Computed values

We ran r2SCAN+rVV10 on AgF4In in I-4m2 and found that its net magnetic moment μ is 0.00 μB/atom.
When GeMn2O6 in P42/mnm is calculated with r2SCAN+U, the net magnetic moment μ is 0.00 μB/atom.
We ran r2SCAN+U on Fe2KO5Sb in C2/c and found that its net magnetic moment μ is 0.00 μB/atom.
We ran r2SCAN meta-GGA on Cs2MgPd3Tl4 in R-3m and found that its net magnetic moment μ is 0.00 μB/atom.